L12 Pd₃Sn (111) surface (space group Pm-3m), 9.3 Å film / DFT-HSE06 / work function Φ 4.8 eV
zinc-blende GaN, neutral N monovacancy, 32-atom cell / DFT (LDA) (remark: doubtful) / cell spin magnetic moment 0.329 Bohr magnetons / max. atomic spin moment ms 0.008 Bohr magnetons
cubic In (110) surface (space group Im-3m), 5.4 Å film / MACE-MPA-0 (machine-learned potential) / surface energy 0.4 J/m2; vs expt.: In (I4/mmm): mean surface energy 0.63 J/m² (generally measured just below the melting point)
Sb2S2BrI (space group Pmn21), sheet, 1 layer / r²SCAN+rVV10 / E_vac − E_CBM 3.8 eV
GeSb₂Se₄, free-standing 2D crystal / HSE06@PBE (remark: doubtful: the step to a band edge, which was taken from another method's bands, may not hold here) / ionization energy 5.0 eV
trigonal MgHgZnTe₃ (space group P3m1) / PET-OMat-S (machine-learned potential) / lowest ω_opt(Γ) (< 0 if imaginary) 25.45 1/cm
PdZrWS6 (space group Cm), sheet, 2 layers / PBE+D3(BJ) / mean density of states in a window of roughly ±0.2 eV centred on EF 0.191 states/eV per atom
rhombohedral InSbSTe₂ (space group R3m), Se substitutional on Te (next to 3 Sb), 1 in 14 / r²SCAN+D4 (remark: doubtful: it includes the strain energy of another functional's geometry) / ΔE_sub -0.2 eV